Calculated properties

reaction Ru(EtCp)2(g) + 3/2 SiH3Cl(g) → RuSi(s) + 2 cyclo[C(CHCH3)CHCHCHCH](g) + 1/2 SiHCl3(g) + 3 H2(g) by RPBE//rev-vdW-DF2 (remark: this method missed its lab check, putting depositions too far uphill) -> electronic reaction energy 0.81 eV, reaction free energy with each gas at 1 bar (200 °C) -1.59 eV, reaction free energy with each gas at 1 bar (300 °C) -2.01 eV, reaction free energy with each gas at 1 bar (400 °C) -2.44 eV